DD-r2SCAN predicts that Fe incorporated on the Si sublattice (Fe_Si) in 4H-SiC (Si_h site, net magnetic moment 4 μB when the charge is 0 and 5 μB when it is -1) (remark: such values missed their lab check) has a classical (Franck-Condon) emission energy for radiative electron capture at charge 0 of 2.17 eV, a vertical optical transition energy for electron ionization at q = -1 of 2.75 eV, a vertical emission energy for radiative hole capture at charge state -1 of 0.75 eV and a vertical excitation energy from the VBM to the defect level, initial charge state 0 of 1.33 eV.
r2SCAN predicts that the H–Ta complex (H_i–Ta_Hf) in ordered Hf0.5Zr0.5O2 (space group Pc, no. 7) (total magnetization (μB): 0 for q = +2, 1 for q = +1) (remark: one charge is never the lowest (negative U); the pair isn't bound at some charges; the host also self-traps holes; such energies were too low in their lab check) has a vertical emission energy for radiative hole capture at charge state +1 of 2.92 eV.